DFT results

## C2H2 on an otherwise clean Ru(0001) surface, non-dissociative adsorption, θ = 0.99 nm⁻²
r2SCAN+rVV10 results
remark: this method missed its lab check
energy of adsorption, negative when adsorption is favorable: -3.46 eV

## β-Si3N4(0001) surface terminated with 6.0 Si-H and 6.0 NH groups per nm², aniline adsorbed, 1.50 nm² supercell
r2SCAN+rVV10 results
nearest-neighbor distance from the molecule's N to surface H: 2.13 Å
Q_Bader(adsorbate): 0.04 e

## monoclinic InGaZnO4 in P2/m, F_{i}–F_{O}, Ga and Zn ordered in rows, charge +1, spin 1/2, on the O site with 2 Ga and 2 Zn at a mean 1.99 Å, about C1 symmetry, nucleus: O with 1 Ga at 1.90 Å and 2 Zn at 2.00 to 2.02 Å, 2.29 Å from the atom with the most spin
HSE06 results
isotropic ¹⁷O hyperfine constant A_iso: -70.5 MHz
anisotropic ¹⁷O hyperfine coupling constant b (A∥ = a + 2b): -74.3 MHz
¹⁷O C_Q: -6.34 MHz
quadrupolar asymmetry parameter η_Q: 0.55
net spin within the atom's Voronoi cell: 0.455 electrons
spin-up minus spin-down s occupation in the atom's PAW sphere: 0.012 electrons

## reaction of adsorbed Al(CH3)3I with adsorbed TiI3 to give adsorbed Al(CH3)2I and adsorbed Ti(CH3)I3 on Al-terminated γ-TiAl(110)
harmonic transition-state theory on r2SCAN+rVV10//rev-vdW-DF2 results
remark: the same calculation in rev-vdW-DF2 missed its lab check on barriers; the saddle is only one stage's, and another may be higher; a lower minimum lies just before the saddle; DFT didn't follow the whole path; the slab's lower magnetic state isn't used; a reactant or product has no intact minimum
log10 of the forward rate coefficient in s⁻¹ per surface site at 200 °C, for unit coverages of the reactants: 10.5
log10 of the forward rate coefficient in s⁻¹ per surface site at 300 °C, for unit coverages of the reactants: 10.8
log10 of the forward rate coefficient in s⁻¹ per surface site at 400 °C, for unit coverages of the reactants: 10.9

## D8m W5Si3
r2SCAN results
remark: not checked against measurements
areal ballistic conductance for transport normal to the (001) plane: 0.427 ×10¹⁵ S/m²
areal ballistic conductance for transport normal to the (100) plane: 0.496 ×10¹⁵ S/m²
areal ballistic conductance for transport normal to the (110) plane: 0.474 ×10¹⁵ S/m²
areal ballistic conductance for transport normal to the (101) plane: 0.455 ×10¹⁵ S/m²
areal ballistic conductance for transport normal to the (111) plane: 0.464 ×10¹⁵ S/m²
direction-averaged specific Sharvin conductance: 0.477 ×10¹⁵ S/m²

## pristine W(110), tetrakis(dimethylamido)hafnium adsorbed on a full inhibitor layer of (dimethylamino)trimethylsilane (bound by SiMe3(NMe2) → SiC5H14N* + ½ H2; 2.0 per nm²), 1.48 nm² supercell
r2SCAN+rVV10 results
shortest Hf–H distance between the molecule and an inhibitor (Hf in the molecule, H in the inhibitor): 3.25 Å
Hf height of the precursor above the pristine layer's top heavy atom: 2.4 Å
Q_Bader(adsorbate): 0.00 e

## TiN(100) (clean surface), reaction benzotriazole → C6H5N3* (with its ring open), 1.16 nm² supercell
r2SCAN+rVV10 results
remark: not checked against measurements
ΔE_r for forming the adsorbed products from the non-interacting reactants: -2.18 eV

## free-standing (001) slab of monoclinic (P21/c) Hf0.5Zr0.5O2 with 6 cation layers, Hf and Zr on alternating planes, each surface covered with 2 NH3 per 27 Å² cell
LDA on r2SCAN+rVV10 geometries results
remark: not checked against measurements
surface energy per unit area (mean of both faces, relative to the crystal and free NH3 at 0 K): 0.04 J/m²
energy above the monoclinic bulk (space group P21/c), with NH3 referenced to the free molecule at 0 K: 11.0 meV per cation
ΔE_bulk of the parent phase relative to the m-phase (P21/c): 0.3 meV per cation
total-energy change on adsorption per NH3 added to the pristine slab (negative if stabilizing): -1.550 eV

## amorphous In-Ga-Zn-O (In:Ga:Zn = 4:1:1), O atom (neighbours In at 2.13 Å (which has 5 O), In at 2.22 Å (5 O), In at 2.29 Å (5 O), In at 2.32 Å (5 O); 2.49 Å from the defect) at an O vacancy (charge +1; the missing O was bonded to 2 In and 1 Ga; nearest metals In at 1.9 Å, In at 2.0 Å, Ga at 2.8 Å, In at 3.2 Å and In at 4.0 Å)
r2SCAN results
remark: a learned potential made the glass; it may ionize in a larger cell; this form is never the stable one in HSE06
s-like net spin within the atom's PAW radius: 0.007 electrons
α minus β p-electron population in the atom's PAW sphere: 0.034 electrons

## substitutional Ge at the Ru site 4.2 Å below the Al/Ru-terminated RuAl(110) surface
BEEF-vdW on rescaled rev-vdW-DF2 geometries results
remark: the same calculation in rev-vdW-DF2 missed its lab check on pure metals
E_f(Ge_Ru) with respect to solid Ge and Ru: 1.09 eV

## orthorhombic YAlGe in Cmcm, r2SCAN-optimized geometry with lattice parameters a < c < b
HSE06 + Boltzmann transport with a constant mean free path results
remark: not checked against measurements
orbital contribution to the transverse MR ratio (3-axis avg., B·λ = 100 T·nm): 1.6 %
orbital contribution to the transverse MR ratio (3-axis avg., B·λ = 1000 T·nm): 38 %
orbital contribution to the longitudinal magnetoresistance at Bλ = 100 T nm, averaged over x, y and z: 0.53 %
orbital contribution to the longitudinal magnetoresistance at Bλ = 1000 T nm, averaged over x, y and z: 14 %

## an extra Al atom in amorphous TaC, relaxed from the largest voids, mean over sites
RPBE on r2SCAN geometries results
remark: the same calculation in r2SCAN missed its lab check; a learned potential made the glass; the glass settled further at some sites; other atoms move most in some hops; single hops understate the barrier to diffusion
lowest single-hop migration barrier: 1.68 eV
E_sol(TS) of the lowest-barrier hop, ref. bulk Al: 1.36 eV

## originally bare (010) face of alpha-MoO3 after uptake of 10.8 HF molecules per square nanometer, 1.29 nm² surface cell
r2SCAN+rVV10 results
remark: a rebuilt layer, which a real surface needn't reach; the slab may be too thin
number of broken back bonds per cell: 10

## surface reaction BCl(ads) → B(ads) + Cl(ads) on Ir(111)
harmonic transition-state theory on rev-vdW-DF2 results
remark: this method missed its lab check on barriers
200 °C forward rate constant, log10(k/s⁻¹): -1.1
300 °C forward rate constant, log10(k/s⁻¹): 1.3
400 °C forward rate constant, log10(k/s⁻¹): 2.9
log10 of the reverse rate constant in s⁻¹ at 300 °C, per site at unit coverages: 7.2

## reaction Co(acac)* → Co(CH3C(O)CHC(CH2)O)* + H* on Si-terminated CoSi2(111), acac: acetylacetonate
RPBE//rev-vdW-DF2 results
forward barrier E_a,fwd, referenced to the adsorbed reactant: 1.28 eV

## gas-phase dissociation AuMe⁺ → Au⁺ + CH3
ωB97M-V//ωB97X-D3(BJ) results
remark: not checked against measurements; unsure, as CCSD(T) disagrees
energy of dissociation at 0 K: 2.22 eV

## OH-terminated amorphous HfO2 (6.7 OH nm⁻²), reaction Hf(NEtMe)4 → HfC12H32N4(H)* (in which the surface's O-H bond parts, with what it took from the surface in brackets; Hf(NEtMe)4 = tetrakis(ethylmethylamido)hafnium) at a full inhibitor layer of (dimethylamino)trimethylsilane (bound by SiMe3(NMe2) + H* → SiC3H9* + C2H7N; 2.5 per nm²), 1.19 nm² supercell
HSE06-D3(BJ)//r2SCAN+rVV10 results
remark: not checked against measurements; a product has no bond to the surface, and might desorb; one patch of a glass that a learned potential made
ΔE_r for forming the adsorbed products from the non-interacting reactants: -0.65 eV

## bare germanium (001) surface with a 2×1 reconstruction, band of the Si-H stretch of SiH3 bonded to Si (the higher in wavenumber of 2 such; one mode per cell) at the reacting site after the step Si2H6(g) → Si2H5* + H* (at neighbouring atoms of two dimers in one row (bare Ge and bare Ge)), cell area 2.6 nm²
r2SCAN+rVV10 results
remark: not checked against measurements; this method's intensities are noisy on Si and Ge, and weak ones by twofold or more; the product may have lower forms
IR intensity per cell with the field normal to the surface: 1.1 km/mol

## polar orthorhombic (Pca21) HfO2 with Si on 6.25% of the cation sites, (001) film at -3% biaxial strain, one quasi-random Hf30Si2O64 cell, single domain, axis 1 the long one and 3 along the polarization as counted from fluorite
r2SCAN+rVV10 results
remark: not checked against measurements
e31: -0.73 C/m²
e32: -1.62 C/m²
e15: 0.03 C/m²
e24: 0.83 C/m²

## bixbyite In2O3 in Ia-3, interstitial O next to interstitial O, charge +1, spin 1/2, about C1 symmetry, nucleus: In with 6 O at 2.09 to 2.23 Å, 2.2 Å from the atom with the most spin
DD-PBE0 on HSE06 geometries results
C_Q(¹¹⁵In): 221 MHz
net spin within the atom's Voronoi cell: -0.002 electrons

## crystalline germanium (Fd-3m) with 6.8×10²⁰ cm⁻³ of arsenic impurities occupying 1.56% of the lattice sites, neutral dopants in a periodic supercell, undoped r2SCAN lattice parameters, without SOC, CBM taken at L
TASK on r2SCAN geometries results
remark: not checked against measurements; the sampled k-points may miss some valleys
Fermi level relative to the conduction band minimum: 0.378 eV

## the gas-phase dissociative ionization e⁻ + WS → W + S⁺ + 2 e⁻
PBE0-D3(BJ)//ωB97X-D3(BJ) results
remark: not checked against measurements; includes a large, rough spin-orbit shift; a ground state's spin is unsure
thermochemical threshold at 0 K: 15.12 eV

## 4H-SiC, Pd_{Si} defect, hexagonal Si site, spin moment 3 μB in charge state -1 and 2 μB in charge state -2
r2SCAN results
remark: such values missed their lab check
full width at half maximum of the emission band at 0 K for hole capture at charge -2: 0.33 eV

## the reaction N2H4* → NH2NH* + H* on Mo(110) precovered with 2.7 CH2CHCH2 per nm², 1.12 nm² cell
harmonic transition-state theory on r2SCAN+rVV10//rev-vdW-DF2 results
remark: the same calculation in rev-vdW-DF2 missed its lab check on clean surfaces' barriers; any barrier to entering the layer is left out
base-10 logarithm of the reaction probability per incident gas molecule at 300 °C, if not blocked by the layer: 0.0